DFT results

## GaN(10-10) terminated by one OH per top Ga and one H per top N, loaded with 6.1 HCl/nm², 0.99 nm² slab cell
r2SCAN+rVV10 results
remark: a rebuilt layer, which a real surface needn't reach; from a provisional projection
ICOHP_avg,before of retained N–Ga back bonds for surface N that ends up bonded to 1 added H: -5.71 eV
mean ICOHP of the intact N–Ga back bonds after modification, for surface N bonded to 1 added H: -5.58 eV